Calculated properties

the (100) BeZnSn2As4 surface [I-4, #82] (14.3 Å thick layer) was studied in PBEsol, where its surface energy σ equals 0.82 J/m^2.
the (100) Sr2Au2Al surface [Fdd2, #43] (10.8 Å thick layer) was studied in MS1 (remark: doubtful: it includes the strain energy of another functional's geometry), where its surface energy σ equals 0.68 J/m^2.
Within vdW-DF3-opt2, the (11-20) ordered In0.5Ga0.5P surface [R-3m, #166] (9.9 Å thick layer) (remark: doubtful: it includes the strain energy of another functional's geometry) is found to have a surface energy σ of 0.81 J/m^2.
Within optB86b-vdW, the (11-20) NbCu2 surface [P6/mmm, #191] (6.4 Å thick layer) (remark: doubtful: it includes the strain energy of another functional's geometry) is found to have a surface energy σ of 2.42 J/m^2.
Within r2SCAN+D3(BJ)-ATM, the (110) RbAlO2 surface [I-42d, #122] (15.8 Å thick layer) is found to have a surface energy σ of 1.40 J/m^2.
Within HSEsol, the (100) Zr3Ta2C5 surface [C2/m, #12] (18.7 Å thick layer) (remark: doubtful: it includes the strain energy of another functional's geometry) is found to have a surface energy σ of 4.64 J/m^2.
the (110) NiAl4 surface [I4/mmm, #139] (5.9 Å thick layer) was studied in MACE-MPA-0 (machine-learned potential), where its surface energy σ equals 1.14 J/m^2.
Within BEEF-vdW, the (10-10) CoCuSn6 surface [R-3, #148] (3.5 Å thick layer) (remark: doubtful: it includes the strain energy of another functional's geometry) is found to have a surface energy σ of 0.49 J/m^2.
Within PBEsol, the (001) pyroxene-type BiGaO3 surface (5.0 Å thick layer) is found to have a surface energy σ of 0.90 J/m^2.
Within r²SCAN, the (010) surface of Pb3SnSe2Te2 [Cm] (4.4 Å film) is found to have a surface energy σ of 0.19 J/m^2.
Within r²SCAN, the (010) Nb5Mo surface [Cmmm, #65] (6.8 Å thick layer) (remark: doubtful: it includes the strain energy of another functional's geometry) is found to have a surface energy σ of 2.29 J/m^2.
Within vdW-DF, the (11-20) surface of Ba2MgSn6 [P-3m1] (13.9 Å film) (remark: doubtful: it includes the strain energy of another functional's geometry) is found to have a surface energy σ of 0.51 J/m^2.
Within SevenNet-l3i5 (machine-learned potential), the (110) surface of BSi2P [I-42d] (15.8 Å film) is found to have a surface energy σ of 1.29 J/m^2.
Within BLYP, the (10-10) hexagonal Be3N2 surface (4.9 Å thick layer) (remark: doubtful: it includes the strain energy of another functional's geometry) is found to have a surface energy σ of 1.26 J/m^2.
The (100) surface of RbNaSe [P4/nmm] (7.2 Å film) was studied in HSEsol (remark: doubtful: it includes the strain energy of another functional's geometry), where its surface energy σ equals 0.38 J/m^2.
The (11-20) surface of Ti2CSb [R-3m] (8.0 Å film) was studied in LDA (VWN) (remark: doubtful: it includes the strain energy of another functional's geometry), where its surface energy σ equals 2.10 J/m^2.